DFT results

Formula & Space group & Method & Result \\
\hline
Re3As7 & Im-3m & r²SCAN & Re εr at 633 nm wavelength 32; ε2 at 633 nm 14 \\
La8Zn2Sn & C2/m & r²SCAN & Re εr at 633 nm wavelength -10; ε2 at 633 nm 22 \\
rhombohedral Al2Br8CsRb & R-3 & r²SCAN+rVV10 shifted to the HSE06 gap & direct-transition absorption onset at α = 1 × 10⁴ cm⁻¹ 5.92 eV; calculated onset energy in excess of the band gap Eg 0.23 eV; direct-transition absorption onset at α = 10 × 10⁴ cm⁻¹ 6.57 eV; direct optical absorption coefficient α at λ = 589 nm 0.00 per μm; theoretical maximum power conversion efficiency of a 0.5 μm thick solar cell from direct absorption 0.0 % \\
LiCu2BP2O8(OH)2 & C2/c & r²SCAN+U & number of electrons in occupied 3p states per P atom 1.1; mean energy of the filled phosphorus 3p states measured from the valence band edge -5.47 eV; number of electrons in occupied 2p states per O atom 5.1; mean energy of the filled oxygen 2p states measured from the valence band edge -3.37 eV \\